At the HISS level, the (001) surface of monoclinic ScBiO4 [P2/c] (8.0 Å slab) shows an IP of 8.61 eV.

According to PET-MAD-S 1.6 (machine-learned potential), monoclinic Rb2NaLiCu2As2 [Pm] has a θ_D from the mean sound velocity of 195.4 K.

According to GGA-PBEsol, Fe2GeO5 [Cmcm] has a minimum optical phonon frequency ω_min at the Γ point (imaginary modes negative) of 58.44 cm-1.

At the optB88-vdW level, a neutral Mg vacancy (site 1 of 2) in MgCO3 [P321] (45-atom cell) shows a net magnetic moment of the simulation cell (spin only) of 2 μ_B and a largest local spin magnetic moment μ_spin of 0.172 μ_B.

According to PET-OMat-S (machine-learned potential), neutral antisite In on the Sc sublattice (InSc) (site 1 of 4) in monoclinic Sc4InAl2N7 [Cm] (relative to the pure elements, supercell of 42 atoms) has an E_f of 4.76 eV.

According to HSE12, the neutral Ta vacancy (VTa) in cubic Ta3Ni [Pm-3n] (32-atom supercell) has a N(E) within ~0.4 eV of E_F of 0.501 states/eV per atom.

According to BEEF-vdW, Ga replacing Al (GaAl) in cubic Nb3Al2C [P4132] (sublattice concentration 1/8) has a substitution energy E_sub of 0.12 eV.

According to GGA-PBEsol, the (110) surface of monoclinic Nb2W6Mo3 [C2/m] (4.4 Å slab) has a N(E) within ~0.2 eV of E_F of 1.041 states/eV per atom.

According to DFT-LDA, monoclinic TiSn2PtSe8 [P2/m] has a N(E) within ~0.4 eV of E_F of 0.337 states/eV per atom.

According to r2SCAN meta-GGA, the neutral Ni vacancy (VNi) (next to 2 Ag, 7 Co and 3 Ni) in monoclinic Co4Ni3Ag [P2/m] (32-atom supercell) has an average outward relaxation of the first-neighbor shell around the defect of -0.013 Å and a largest host-atom relaxation distance of 0.127 Å.

At the MS-PBEl level, the (100) surface of orthorhombic BeZn4Se3Te2 [Imm2] (4.0 Å slab) shows an electron affinity χ of 3.00 eV.

According to rVV10, monoclinic VPdTe4 [Cm] has a formation energy from the elements of -0.23 eV/atom.

At the GGA-PBEsol level, a neutral Sr interstitial (Sr_i) in trigonal SrRhCoO6 [P312] (relative to the pure elements, supercell of 27 atoms) shows an E_f of -4.15 eV.

According to r2SCAN+D3(BJ)-ATM, neutral antisite Se on the S sublattice (SeS) (site 2 of 5) in triclinic TaW3S5Se3 [P1] (24-atom supercell) has a N(E) within ~0.4 eV of E_F of 0.209 states/eV per atom.

At the r2SCAN meta-GGA level, the (110) surface of tetragonal GdAg2 [I4/mmm] (13.0 Å slab) shows a N(E) within ~0.2 eV of E_F of 0.525 states/eV per atom, a spin polarization ratio near the Fermi energy of 4.05 % and a largest local spin magnetic moment μ_spin of 7.294 μ_B.

At the r2SCAN meta-GGA level, a 2D form of ordered Hf0.6Zr0.4Se2 shows an electron affinity χ of 5.07 eV.

At the r2SCAN meta-GGA level, Al replacing Co (AlCo) in tetragonal Ir2CoPt [P4mm] (sublattice concentration 1/8) (remark: doubtful: it includes the strain energy of another functional's geometry) shows a substitution energy E_sub of -2.00 eV.

According to r2SCAN meta-GGA, the (101) surface of tetragonal ordered Sn0.5Ge0.5Se2 [P-42c] (10.1 Å slab) has an IP of 5.75 eV.

According to MACE-MPA-0+D3(BJ) (machine-learned potential), rhombohedral Pb2InGa3O8 [R-3m] has a mean atomic volume of 13.4 Å^3/atom.

According to GGA-PBEsol, Co replacing Fe (CoFe) in tetragonal Mn3FeAl4 [P4/mmm] (sublattice concentration 1/4) has a lattice constant a of 2.797 Å, a c-axis length of 12.56 Å, an average distance from the dopant site to its 8 nearest neighbors of 2.429 Å and a relative variation of the volume per atom of 0.580 %.

According to r2SCAN meta-GGA, the (110) surface of full-Heusler VCo2Ga (8.0 Å slab) (remark: doubtful) has a surface energy σ of 2.46 J/m2.

According to r2SCAN+rVV10, the (100) surface of Sc4RuCo [I422] (12.5 Å film) has a N(E) within ~0.2 eV of E_F of 0.743 states/eV per atom.

At the r2SCAN+D3(BJ) level, Bi4STeSe4 [Cm] shows a mean atomic volume of 29.6 Å^3/atom.

According to r2SCAN meta-GGA, the (010) surface of orthorhombic BaMnF4 [Cmc21] (22.6 Å slab) (remark: not the ground state) has an electron affinity χ of 1.70 eV.